Computed values

- KNiO4Sb (Cm, No. 8): r2SCAN+U volume 14.4 Å³/atom
- famatinite Cu3S4Sb(112): r²SCAN surface energy 0.33 J/m2
- RuTe4Zr4(110) (I4/m, No. 87): r²SCAN surface energy 0.36 J/m2
- Ba2Nb2O7 (C2/m, No. 12): r²SCAN depth of the self-trapped electron's level 1.84 eV, electron self-trapping energy 0.58 eV, self-trapping energy of an electron on a metal or metalloid 0.58 eV